Simulation summary

Calculations on an In atom (with a share of the trapped electrons; neighbours O at 2.11, 2.16, 2.24 and 2.26 Å; nearest metal In at 2.98 Å; 3.97 Å from the defect) at interstitial H (charge -1; as a hydroxyl; nearest metals Zn at 2.7 Å, In at 2.7 Å, Zn at 2.8 Å, Zn at 3.1 Å and Zn at 3.1 Å) in amorphous In-Zn-O with In:Zn = 1:2 with DFT-r2SCAN (remark: a learned potential made the glass; it may ionize in a larger cell; metals trap two of the electrons, and in HSE06 such forms are almost never as stable as charge +1; includes a lasting rearrangement of the glass) yield a defect-induced increase in the s-electron population of the atom's sphere of 0.11. Calculations on a Ga atom (with a share of the trapped electrons; neighbours O at 1.94, 1.95, 1.97 and 2.19 Å; nearest metal In at 2.81 Å; 1.69 Å from the defect) at an O vacancy with one H 2.6 Å away (charge -1; as H on metal; the missing O was bonded to 3 In and 1 Zn; the metals nearest to the vacant site are Ga at 1.7 Å, In at 1.7 Å, In at 2.5 Å, In at 2.9 Å and Zn at 3.2 Å) in amorphous In-Ga-Zn oxide (In:Ga:Zn = 4:1:1) with DFT-r2SCAN (remark: a learned potential made the glass; metals trap two of the electrons, and in HSE06 such forms are almost never as stable as charge +1) yield a defect-induced increase in the s-electron population of the atom's sphere of 0.08.